DFT results

CsH2PO3Se (Cm, #8) was studied in r2SCAN shifted to the HSE06 gap, where its index of refraction at 33° to the a-axis for a wavelength of 589 nm equals 1.69, its b-axis refractive index at 589 nm equals 1.71 and its principal refractive index at 589 nm (axis inclined 19° to c) equals 1.85.
Within r2SCAN+rVV10 shifted to the HSE06 gap, PbFr2Cl6 (Fm-3m, #225) is found to have a direct-transition absorption coefficient α(589 nm) of 0.00 per μm and a photovoltaic efficiency limit of a 0.5 μm film from direct optical transitions of 7.3 %.
Cu2HgSiS4 (Pmn21) was studied in r2SCAN, where its mean atoms-in-molecules (AIM) charge on Cu equals 0.55 e, its mean atoms-in-molecules (AIM) charge on Hg equals 0.61 e, its mean atoms-in-molecules (AIM) charge on Si equals 2.62 e and its mean atoms-in-molecules (AIM) charge on S equals -1.08 e.
Within r2SCAN, Zn3Rh2Hf3 (P-62m, #189) is found to have a DOS at EF with SOC of 0.53 per eV per atom and a cohesion energy calculated with SO coupling of 4.66 eV/atom.
Within r2SCAN, Ga12FeSc4 (Im-3m, #229) is found to have an E_form of -0.48 eV/atom.
Within r2SCAN, Ag2Zn2F7 (Fd-3m) is found to have an ε′(633 nm) of 2.1 and an ε″(633 nm) of 0.70.
Within r2SCAN, V2PtSi2 (P4/mbm) is found to have a mean atoms-in-molecules (AIM) charge on V of 1.08 e, a mean atoms-in-molecules (AIM) charge on Pt of -1.95 e and a mean atoms-in-molecules (AIM) charge on Si of -0.10 e.
Within r2SCAN, CoLa2Ge2 (C2/m, #12) is found to have a C44 of 49.9 GPa, a C55 of 40.3 GPa, a C66 of 42.9 GPa, a C15 of -8.7 GPa, a C25 of -0.8 GPa and a C35 of -20.8 GPa.
MgCa2PoO6 (P2_1/c, #14) was studied in r2SCAN + SOC, where its spin-orbit-induced spin splitting in the valence band equals 0.00 meV, its linear-in-k valence-band spin-splitting parameter equals 0.00 eV Å, its conduction-electron spin splitting equals 0.00 meV and its conduction band spin splitting parameter αc equals 0.00 eV Å.
Within r2SCAN, MnCsSb (P4/nmm, #129) is found to have a mean Mn spin magnetic moment including the spin polarization it induces of 4.75 μB.
Within r2SCAN, Cu2Hf3Sc (P4mm, #99) is found to have a zz component of the Sc electric-field-gradient tensor in its principal axis system of -1.21 ×10²¹ V/m², a ηQ(Sc) of 0.00, a magnitude of the Sc quadrupole coupling constant of 6.43 MHz and a highest NQR transition frequency for Sc of 1.38 MHz.
Within r2SCAN+rVV10, Ba2BiAs (Cmcm) is found to have a reflectivity for light of wavelength 450 nm of 40 %, a reflectivity for light of wavelength 550 nm of 35 %, a reflectivity for light of wavelength 633 nm of 34 % and a reflectivity for light of wavelength 650 nm of 33 %.
Co7CuCa2Sr6O24 (P1, #1) was studied in r2SCAN+U, where its volume equals 11.1 Å^3/atom.
Zn2YGe2 (Cmcm, #63) was studied in r2SCAN, where its Y 4d orbital occupancy per atom equals 2.3, its DOS-weighted average of E − EF over occupied Y 4d states equals -2.60 eV, its Zn 3d orbital occupancy per atom equals 10, its DOS-weighted average of E − EF over occupied Zn 3d states equals -7.99 eV, its Ge 4s orbital occupancy per atom equals 1.5 and its DOS-weighted average of E − EF over occupied Ge 4s states equals -8.34 eV.
Within r2SCAN, Cu3O3F (P-1, #2) is found to have a K0 of 105 GPa.
Within r2SCAN, Fe3MnNb2 (P6_3/mmc, #194) is found to have a reflectivity for light of wavelength 450 nm of 57 %, a reflectivity for light of wavelength 550 nm of 61 %, a reflectivity for light of wavelength 633 nm of 63 % and a reflectivity for light of wavelength 650 nm of 63 %.
Within r2SCAN + SOC, ZnPt3O6 (Cmmm) is found to have a spin-orbit-induced spin splitting in the valence band of 0.00 meV, a linear-in-k valence-band spin-splitting parameter of 0.00 eV Å, a conduction-electron spin splitting of 0.00 meV and a conduction band spin splitting parameter αc of 0.00 eV Å.
Within HSE06, In3SeCl7 (P3m1, #156) is found to have a calculated min. direct gap of 3.75 eV and a calculated band gap with SOC of 3.68 eV.
Within r2SCAN+rVV10, C4H16B10 (C2/c, #15) is found to have an E_form of -0.17 eV/atom.
IrTeSe2 (P1) was studied in r2SCAN, where its C45 equals -2.1 GPa, its C46 equals 2.3 GPa and its C56 equals -0.6 GPa.
Within r2SCAN, AgNaCl3 (R-3c, #167) is found to have an unscreened free-carrier plasma energy ħω_p of 2.85 eV, a lowest bare plasma energy over all polarisations of 2.78 eV, an energy of the lowest-lying plasmon of 13.77 eV, an αs (opaque sample) of 66 %, a visible light transmission (VLT) through a 10 nm film of 79 % and a hyperbolic bandwidth of 0.00 eV.
Within r2SCAN+rVV10 shifted to the HSE06 gap, RbTlGeOS2 (C2/m) is found to have a b-axis refractive index at 589 nm of 2.19, a 589 nm index of refraction with vibration direction nearly normal to (001) of 2.22 and an index of refraction at 4° to the a-axis for a wavelength of 589 nm of 2.37.
ScMgPd4Sn2 (R-3m) was studied in r2SCAN (remark: metallic, and in good metals electrons carry most of the heat), where its B/G equals 3.36, its longitudinal sound velocity equals 4.52 km s⁻¹, its transverse sound velocity equals 2.09 km s⁻¹, its average sound velocity equals 2.35 km s⁻¹, its Debye characteristic temperature equals 272 K and its lower limit of lattice thermal conductivity equals 0.73 W/m-K.
Within r2SCAN shifted to the HSE06 gap, BeNa2F4 (P2_1/c, #14) is found to have a refractive index n (λ → ∞) of 1.31, an ε_inf of 1.72, a 589 nm refractive index of 1.32, a long-wavelength birefringence of 0.001, a 589 nm birefringence of 0.001 and an Abbe coefficient of 120.